DFT results

crystal, space group, case, functional, Bader charge of Ar [e], Bader volume of Ar [Å³]
cubic Al₂Au, Fm3̄m, "Ar interstitial defect, alternative low-energy site, Ar kicks out a host Al atom and occupies its site, coordinated by 4 Au and 7 Al, 0.39 Å from the nearest ideal Al position, with host Al displaced off-lattice", r2SCAN, -0.13, 18.2
RhSi, Pnma, "Ar migration by the interstitial mechanism, at rest Ar takes a site of Si and pushes that atom out, at the highest saddle for diffusion along [010], Ar next to 2 Rh and 3 Si, host Si displaced off the lattice sites", r2SCAN, -0.15, 14.6
tetragonal AlN₂Ti, I4₁/amd, "Ar diffusing interstitially, at rest Ar takes a site of N and pushes that atom out, at the highest saddle for diffusion within the (001) plane, Ar next to 2 Al and 4 N and 2 Ti, host Al/N displaced off the lattice sites", r2SCAN, -0.28, 12.2
cubic NZr, Fm3̄m, "Ar trapped at a vacancy of N, Ar coordination: 6 Zr + 12 N", r2SCAN, -0.36, 15.5